DFT results

* ordered In₀.₅Ga₀.₅Te in I222, no. 23, at 2 GPa: PBEsol mean atomic volume 27 A^3/atom
* Ir3Rh3Pt2Al8 in Fmm2, Fmm2 order with 71% unlike pairs: HSE06 (remark: doubtful: it includes the strain energy of another functional's geometry) formation energy -1.2 eV per atom
* FePtNi₄ in Cmmm, no. 65, +1.5% biaxial strain in the (100) plane: PBEsol magnetic moment per atom 1.0 μB per atom
* HfTiSnS₆ in R3̄, no. 148, R-3 order with 0% unlike pairs: r2SCAN+D3(BJ) formation energy -1.3 eV per atom
* CrV2S4 in P-1: LDA average DOS within approximately ±0.4 eV of the Fermi level 0.617 states/eV per atom, largest local spin magnetic moment μ_spin 2.187 μ_B
* C₃Te₈ in P1̄, no. 2, at 1 GPa: HSE06+D3 calculated lowest direct bandgap 0.925 eV
* silicon(IV) oxide (SiO₂) in P2₁2₁2₁, no. 19, +1% biaxial strain in the (010) plane: r2SCAN maximum first-shell Si–neighbour separation r_max 1.613 angstrom
* AlB₃P₃As in Cm, no. 8: GFN1-xTB (tight binding) mean atomic volume 14 A^3/atom
* ScVO₃ in Pnma, no. 62: Hartree-Fock largest local spin magnetic moment μ_spin 1.712 μ_B
* Hf2Co3Zn in P-3m1: SevenNet-0 (machine-learned potential) bulk modulus B_0 162 GPa
* Ge5Te7 in C2/m: r2SCAN (remark: doubtful) average DOS within approximately ±0.4 eV of the Fermi level 0.510 states/eV per atom
* Nb2WSi3C6 in P3m1, +2% uniaxial strain along [1-100]: r2SCAN calculated energy gap 0.0 eV